DFT results

| crystal | case | functional | remark | transition level above valence band of amorphous InGaZnO4 (+1/0) [eV] |
|---|---|---|---|---|
| interstitial Zn near the amorphous-SiO2-on-amorphous-InGaZnO4 interface (model 2) | 3.9 Å into the amorphous SiO2 from interface 2, bonded to 3 O at charge +2, unbonded at charge 0 | HISS | one site in one model; one charge is only metastable; the same calculation in HSE06 missed its lab check | 4.08 |
| W on Ga's site near the interface of amorphous Al2O3 on amorphous InGaZnO4 | 0.6 Å into the amorphous InGaZnO4 from interface 2, at a site bonded to 5 O | HISS | one site in one model; one charge is only metastable; the glass itself may hold the carrier; not converged with the cell's size | 3.70 |